When an extra hydrogen atom in an interstitial position near the boundary between HfO$_2$/SiO$_2$ and the (001) face of Si$_{0.75}$Ge$_{0.25}$ strained to match silicon (0.1 Å into the Si0.75Ge0.25 from interface 1, the upper (001) face of Si0.75Ge0.25 against SiO2, bonded to 1 Ge + 1 Si at charge +1, bonded to 1 Si at charge -1) is calculated with HSE06 (remark: one site in one model), the integrated spin density in charge state -1 is 0.00 Bohr magnetons, the shortest bond length of the H atom, to Si, charge state -1 is 1.545 angstrom and the IAO-based partial atomic charge on H at total charge -1 is -0.22 e. When an O atom (bonded to 4 Zn; 3.98 Å from the defect) at an O vacancy holding two H (charge +2; as one H on metal and a hydroxyl; the missing O was bonded to 1 Ga and 3 Zn; nearest metals Ga at 1.8 Å, Zn at 1.9 Å, Zn at 2.5 Å, Ga at 3.2 Å and Zn at 3.2 Å) in amorphous oxide of Ga and Zn in the atomic ratio 1:5 is calculated with r2SCAN (remark: such values missed their lab check; a learned potential made the glass; the sign means little, as η is near 1), the ¹⁷O quadrupolar coupling constant C_Q is 0.63 MHz and the EFG tensor asymmetry is 0.98. When HCOOH adsorbate on Ru(0001) with a preadsorbed Me-amd density of 3.1 nm⁻² (1.59 nm² cell, Me-amd: N,N'-dimethylacetamidinate) is calculated with RPBE//rev-vdW-DF2 (remark: the same calculation in rev-vdW-DF2 missed its lab check on clean surfaces), the binding energy to the surface (negative if bound) is 0.52 eV. When the reaction Ir(C2H4)2(acac)* → Ir(CH3C(O)CC(CH3)O)(C2H4)2* + H* on Ir(211) precovered with 2.2 Si per nm² (1.82 nm² cell, acac: acetylacetonate) is calculated with optB88-vdW//rev-vdW-DF2 (remark: the same calculation in rev-vdW-DF2 missed its lab check on clean surfaces' barriers), the E$_a$,app (from the gas-phase reactant) is -2.83 eV.